Calculated properties

HSE06 hybrid DFT predicts that a vacancy of Zn next to a vacancy of Zn in ZnTe (space group F-43m) (in its lowest form at each charge) (remark: the pair may not be bound; not checked against measurements) has a (2−/3−) triple acceptor level above the valence band of 1.20 eV, a pressure coefficient of the (-2/-3) transition level relative to the valence band maximum of -57 meV/GPa and a pressure coefficient of E_C − ε(-2/-3) of 167 meV/GPa. GGA-PBEsol gives Pd randomly substituted for Mo in Mo (space group Im-3m, No. 229) (concentration of 3.0 per 100 host sites) a root mean square deviation (RMSD) of atomic positions from the lattice sites of 0.04 Å and a largest principal strain against the equal-volume perfect lattice in any cell, good to 2 points of 0.1 %. PW6B95-D3(BJ)//ωB97X-D3(BJ) predicts that the reactant complex of the gas-phase protolysis MoCp2Cl2 + HCOOH → Mo(HCOO)CpCl2 + CpH (S = 0) (remark: not checked against measurements) has an enthalpy relative to the separated reactants at 298 K of -52.0 kJ mol⁻¹. ωB97M-V//ωB97X-D3(BJ) gives the gas-phase dissociation AsMe2(NHtBu) → AsMe(NHtBu) + CH3 (remark: not checked against measurements) a bond strength (BDE, 0 K) of 2.61 eV. LAK ΔSCF on r²SCAN geometries predicts that an O atom (neighbours Ga at 1.86 Å (which has 4 O), Ga at 1.87 Å (4 O), Ga at 1.92 Å (4 O); 2.07 Å from the defect) at an O vacancy (charge +2; the missing O was bonded to 3 Ga; nearest metals Ga at 2.1 Å, Ga at 2.2 Å, Ga at 3.0 Å, Ga at 3.1 Å and Ga at 3.3 Å) in Ga2O3 in the amorphous state (remark: not checked against measurements; a learned potential made the glass; without the cell's charged background, about 0.2 eV higher per unit of positive charge) has an O 1s chemical shift in binding energy, referenced to the average of all O sites in the defect-free film of 1.15 eV. HSE06 (partly with r²SCAN force constants) + T-matrix and Boltzmann transport gives Cr_{i} in ZB GaAs (RTA at 300 K, q = +1, S = 5/2, n_def = 1×10²⁰ cm⁻³, without phonon–carrier scattering) (remark: the same calculation in r2SCAN missed its lab check on dopants that give free carriers; the defect's scattering is probably a little low; leaves out scattering by the defect's spin or reorientation) a phonon frequency at 50% thermal conductivity accumulation of 1.4 THz and a phonon mean free path at 50% cumulative thermal conductivity of 250 nm. HSE06 on r²SCAN+rVV10 geometries predicts that silicon-doped wurtzite AlN (6.25% of the cation sites) with 2.08% compensating cation vacancies ((0001) film, +1% biaxial strain, one Al44Si3N48 SQS, lowest-barrier unconstrained switching path found, 48 f.u.) (remark: not checked against measurements) has a barrier height for polarization switching of 65.3 meV per formula unit. rev-vdW-DF2 gives the reaction TiCpCl3* → TiCpCl2* + Cl* on Si-terminated C54-TiSi2(111) precovered with 13.9 H per nm² (1.36 nm² surface supercell) (remark: this method missed its lab check on clean surfaces' barriers; the surface itself rearranges; may include a further rebuilding of the surface) a transition-state energy relative to the adsorbed reactant of 0.84 eV and an E_TS relative to the gas-phase reactant of 0.26 eV. PBEsol (partly with r²SCAN force constants) + T-matrix and Boltzmann transport predicts that Pb on In's site in bixbyite In2O3 (space group Ia-3) (C2-symmetric In site, charge +1, no free-carrier scattering, 1e20 defects/cm³) (remark: the same calculation in r2SCAN missed its lab check on dopants that give free carriers) has an average phonon-defect scattering rate at 0.5 THz due to the mass difference only of 0.011 ns⁻¹, an average phonon-defect scattering rate at 1 THz due to the mass difference only of 0.21 ns⁻¹, an average phonon-defect scattering rate at 1.5 THz due to the mass difference only of 1.4 ns⁻¹, an average phonon-defect scattering rate at 2 THz due to the mass difference only of 7.4 ns⁻¹, an average phonon-defect scattering rate at 3 THz due to the mass difference only of 35 ns⁻¹ and an average phonon-defect scattering rate at 4 THz due to the mass difference only of 30 ns⁻¹. binary-encounter-Bethe (BEB) theory on G0W0 levels//ωB97X-D3(BJ) predicts that gaseous FeI(CO)3 (name: tricarbonyliodoiron) (remark: not checked against measurements; a ground state's spin is unsure) has a total electron impact ionisation cross-section at 10 eV of 0.521 Å², a total electron impact ionisation cross-section at 12 eV of 1.74 Å², a total electron impact ionisation cross-section at 15 eV of 3.42 Å², a total electron impact ionisation cross-section at 20 eV of 6.43 Å², a total electron impact ionisation cross-section at 30 eV of 11.6 Å² and a total electron impact ionisation cross-section at 50 eV of 16.2 Å². r²SCAN on HSE06 geometries predicts that the Ti_{Mg}-B_{Mg} associate in B1 MgO (charge 0, spin 3/2, about C1 symmetry, nucleus: Ti with 6 O at 2.08 to 2.26 Å, part of the defect and with the most spin) (remark: a state with opposed spins is lower; the ground state is unsure) has a N↑ − N↓ in the atom's Voronoi cell of 1.659 electrons. r2SCAN meta-GGA gives an O atom (bonded to 2 In and 1 Ga; 3.03 Å from the defect) at interstitial H (charge +1; as a hydroxyl; nearest metals Ga at 2.5 Å, In at 2.6 Å, In at 2.6 Å, In at 2.8 Å and Zn at 3.2 Å) in amorphous phase of In-Ga-Zn-O with 2:3:1 cation stoichiometry (remark: not checked against measurements; a learned potential made the glass; includes a lasting rearrangement of the glass; without the cell's charged background, about 0.2 eV higher per unit of positive charge; with the core hole its sign may differ) an O 1s binding energy shift without final-state effects, relative to the O average in the defect-free film of -0.23 eV and an O 1s binding energy shift without final-state effects, relative to the same atom in the absence of the defect of 0.02 eV.